Calculated properties

With MS-PBEl, we obtain for CuAu-I-type PtMn (under biaxial strain of +1% in the (100) plane) a highest spin magnetic moment among all atomic sites of 3.829 Bohr magnetons. Experimentally, unstrained PtMn (P4/mmm) has an ordered moment of 4.3 μB (for Mn, atomically ordered). With DFT-r2SCAN, we obtain for GdSH [P4/nmm] (at p = 2 GPa) a highest spin magnetic moment among all atomic sites of 6.768 Bohr magnetons. With HISS, we obtain for AlB2-type MnB2 [P6/mmm] ([1-100]–[0001] shear strain: +1.12%) (remark: doubtful: the result may have an error that comes from the set-up or the analysis) a highest spin magnetic moment among all atomic sites of 3.646 Bohr magnetons. Measurements on unstrained MnB2 (P6/mmm) find an ordered moment of 2.6 μB (for Mn, 77 K). Calculations on Na2CuF4 [P21/c] (under biaxial strain of +2.4% in the (010) plane, other dimensions fixed) with vdW-DF yield a highest spin magnetic moment among all atomic sites of 0.661 Bohr magnetons, a strain energy of 4.632 meV/atom and a half-trace of the in-plane stress tensor (compression negative) of 2.140 GPa. With PBEsol+SOC, we obtain for BaMn2F6 [P-31m] (parallel spins) a highest spin magnetic moment among all atomic sites of 4.548 Bohr magnetons and a magnitude of the largest atomic orbital magnetic moment of 0.000 Bohr magnetons. Calculations on Cr3As2O8 [P-1] (on the lattice of Cu3As2O8) with DFT-PBEsol (remark: doubtful: two programs disagree under PBEsol) yield a highest spin magnetic moment among all atomic sites of 3.122 Bohr magnetons. With DFT-HSE06, we obtain for Rb2MoBr5I [I4mm] a highest spin magnetic moment among all atomic sites of 1.756 Bohr magnetons. With DFT-r2SCAN, we obtain for InCrFCl2 [P4/mmm] (spiral order, spins rotating in 120° steps) a highest spin magnetic moment among all atomic sites of 3.082 Bohr magnetons and an E − E(FM start) of 2.515 meV per Cr atom.